{"compound": "CdGa₄P₄Se", "space_group": "R3m", "method": "PET-MAD-S 1.6 (machine-learned potential)", "bulk modulus B [GPa]": 71}
{"compound": "ZrTi₂W", "space_group": "P4/mmm", "method": "DFT-r2SCAN", "DOS within ~0.2 eV of E_F [states/eV per atom]": 1.492, "average v_F [10⁵ m/s]": 2.977}
{"compound": "Mo₂FePt₉", "space_group": "P4/mmm", "method": "DFT-PBEsol", "remark": "doubtful", "average volume per atom [Å^3/atom]": 14.8}
{"compound": "LuInTe₃", "space_group": "Cmc2₁", "method": "MACE-MPA-0+D3(BJ) (machine-learned potential)", "average volume per atom [Å^3/atom]": 34.1}
{"compound": "α-ThSi2-type LaSi₂", "method": "PBEsol+SOC", "DOS within ~0.2 eV of E_F [states/eV per atom]": 0.511}
{"compound": "SmMn2Sn2", "space_group": "I4/mmm", "method": "DFT-PBEsol", "remark": "not the ground state", "ρ_calc [g/cc]": 7.629, "average nearest-neighbor distance [Å]": 2.765, "unit-cell parameter a [Å]": 4.286, "lattice parameter c [Å]": 11.80, "average Sn-site bond length (5 nearest neighbors) [Å]": 2.672}
{"compound": "VSn₃Se₈", "space_group": "P3̄m1", "system": "-2.25% isotropic strain within the (0001) plane", "method": "r²SCAN+D3(BJ)", "net magnetic moment μ [μ_B/atom]": 0.09}
{"compound": "GaLuO3", "space_group": "P2/m", "experimental value": "GaLuO3 (phase not stated): density 8.8 g/cm³", "method": "DFT-PBEsol", "ρ_calc [g/cc]": 5.160, "average nearest-neighbor distance [Å]": 1.881, "unit-cell parameter a [Å]": 5.297, "cell length b [Å]": 3.350, "lattice parameter c [Å]": 10.62, "angle between the a and c axes of the conventional cell [°]": 91.62}